Calculated properties

1. cubic palladium titanium sulfide PdTi4S8 [F-43m, #216]: r2SCAN meta-GGA intraband plasma frequency 0.97 eV, rms electron group velocity at E_F 2.31 ×10⁵ m/s, ρλ 136 ×10⁻¹⁶ Ω m²
2. Ca2Cu3Ge5 [Ibam]: r2SCAN meta-GGA intraband plasma frequency 4.07 eV, rms electron group velocity at E_F 6.72 ×10⁵ m/s, ρλ 22.3 ×10⁻¹⁶ Ω m², plasma frequency along the direction where it is lowest 2.62 eV, maximum Drude plasma frequency 5.43 eV, product of bulk resistivity and mean free path (ρ_0λ) along the optimal axis 14.0 ×10⁻¹⁶ Ω m²
3. trigonal scandium rhodium silicide Sc2Rh12Si7 [P-3, #147]: r2SCAN meta-GGA intraband plasma frequency 2.43 eV, rms electron group velocity at E_F 3.32 ×10⁵ m/s, ρλ 29.6 ×10⁻¹⁶ Ω m², plasma frequency along the direction where it is lowest 2.20 eV, maximum Drude plasma frequency 2.83 eV, product of bulk resistivity and mean free path (ρ_0λ) along the optimal axis 22.7 ×10⁻¹⁶ Ω m²
4. tetragonal intermetallic La2Au4InSn3 [P-4m2, #115]: r2SCAN meta-GGA intraband plasma frequency 4.51 eV, rms electron group velocity at E_F 7.23 ×10⁵ m/s, ρλ 18.3 ×10⁻¹⁶ Ω m², plasma frequency along the direction where it is lowest 3.60 eV, maximum Drude plasma frequency 4.91 eV, product of bulk resistivity and mean free path (ρ_0λ) along the optimal axis 15.3 ×10⁻¹⁶ Ω m²
5. hexagonal intermetallic YPdPtIn [P-6m2, #187]: r2SCAN meta-GGA intraband plasma frequency 4.76 eV, rms electron group velocity at E_F 5.56 ×10⁵ m/s, ρλ 13.2 ×10⁻¹⁶ Ω m², plasma frequency along the direction where it is lowest 3.74 eV, maximum Drude plasma frequency 5.19 eV, product of bulk resistivity and mean free path (ρ_0λ) along the optimal axis 11.2 ×10⁻¹⁶ Ω m²
6. monoclinic La6SiTe5 [C2/m, #12]: r2SCAN+rVV10 intraband plasma frequency 3.36 eV, rms electron group velocity at E_F 5.31 ×10⁵ m/s, ρλ 24.0 ×10⁻¹⁶ Ω m², plasma frequency along the direction where it is lowest 3.25 eV, maximum Drude plasma frequency 3.43 eV, product of bulk resistivity and mean free path (ρ_0λ) along the optimal axis 22.8 ×10⁻¹⁶ Ω m²
7. LaV2Ir2 [I4/mmm]: r2SCAN meta-GGA intraband plasma frequency 3.35 eV, rms electron group velocity at E_F 3.69 ×10⁵ m/s, ρλ 16.9 ×10⁻¹⁶ Ω m², plasma frequency along the direction where it is lowest 2.00 eV, maximum Drude plasma frequency 3.85 eV, product of bulk resistivity and mean free path (ρ_0λ) along the optimal axis 13.0 ×10⁻¹⁶ Ω m²
8. monoclinic calcium antimonide CaSb3 [C2/m, #12]: r2SCAN+rVV10 intraband plasma frequency 2.48 eV, rms electron group velocity at E_F 6.23 ×10⁵ m/s, ρλ 52.5 ×10⁻¹⁶ Ω m², plasma frequency along the direction where it is lowest 1.40 eV, maximum Drude plasma frequency 3.04 eV, product of bulk resistivity and mean free path (ρ_0λ) along the optimal axis 35.9 ×10⁻¹⁶ Ω m²
9. orthorhombic intermetallic Mg3Pd2Ga9 [Immm, #71]: r2SCAN meta-GGA intraband plasma frequency 5.01 eV, rms electron group velocity at E_F 8.61 ×10⁵ m/s, ρλ 17.4 ×10⁻¹⁶ Ω m², plasma frequency along the direction where it is lowest 4.51 eV, maximum Drude plasma frequency 5.62 eV, product of bulk resistivity and mean free path (ρ_0λ) along the optimal axis 14.4 ×10⁻¹⁶ Ω m²
10. hexagonal intermetallic Hf3Zr3CrBi2 [P-62m, #189]: r2SCAN meta-GGA intraband plasma frequency 2.44 eV, rms electron group velocity at E_F 2.71 ×10⁵ m/s, ρλ 24.0 ×10⁻¹⁶ Ω m², plasma frequency along the direction where it is lowest 1.54 eV, maximum Drude plasma frequency 3.62 eV, product of bulk resistivity and mean free path (ρ_0λ) along the optimal axis 11.1 ×10⁻¹⁶ Ω m²
11. VNi6Pd [P4/mmm]: r2SCAN meta-GGA intraband plasma frequency 3.96 eV, rms electron group velocity at E_F 2.36 ×10⁵ m/s, ρλ 9.34 ×10⁻¹⁶ Ω m², plasma frequency along the direction where it is lowest 3.80 eV, maximum Drude plasma frequency 4.03 eV, product of bulk resistivity and mean free path (ρ_0λ) along the optimal axis 8.91 ×10⁻¹⁶ Ω m²
12. monoclinic intermetallic Ca3CuZn3 [C2/m, #12]: r2SCAN meta-GGA intraband plasma frequency 3.55 eV, rms electron group velocity at E_F 4.11 ×10⁵ m/s, ρλ 17.7 ×10⁻¹⁶ Ω m², plasma frequency along the direction where it is lowest 2.39 eV, maximum Drude plasma frequency 4.35 eV, product of bulk resistivity and mean free path (ρ_0λ) along the optimal axis 12.8 ×10⁻¹⁶ Ω m²
13. monoclinic zirconium nickel sulfide Zr4Ni2S [C2/m, #12]: r2SCAN meta-GGA intraband plasma frequency 3.27 eV, rms electron group velocity at E_F 3.50 ×10⁵ m/s, ρλ 17.0 ×10⁻¹⁶ Ω m², plasma frequency along the direction where it is lowest 2.38 eV, maximum Drude plasma frequency 4.09 eV, product of bulk resistivity and mean free path (ρ_0λ) along the optimal axis 11.7 ×10⁻¹⁶ Ω m²
14. cubic intermetallic Ba4Pt [Pm-3m, #221]: r2SCAN meta-GGA intraband plasma frequency 2.56 eV, rms electron group velocity at E_F 3.87 ×10⁵ m/s, ρλ 30.6 ×10⁻¹⁶ Ω m²
15. tetragonal intermetallic MgMo4Ir5 [P4/mmm, #123]: r2SCAN meta-GGA intraband plasma frequency 6.40 eV, rms electron group velocity at E_F 6.77 ×10⁵ m/s, ρλ 8.48 ×10⁻¹⁶ Ω m², plasma frequency along the direction where it is lowest 4.83 eV, maximum Drude plasma frequency 7.06 eV, product of bulk resistivity and mean free path (ρ_0λ) along the optimal axis 7.04 ×10⁻¹⁶ Ω m²
16. La2NiCu [Amm2]: r2SCAN meta-GGA intraband plasma frequency 3.87 eV, rms electron group velocity at E_F 3.74 ×10⁵ m/s, ρλ 13.2 ×10⁻¹⁶ Ω m², plasma frequency along the direction where it is lowest 3.41 eV, maximum Drude plasma frequency 4.40 eV, product of bulk resistivity and mean free path (ρ_0λ) along the optimal axis 10.2 ×10⁻¹⁶ Ω m²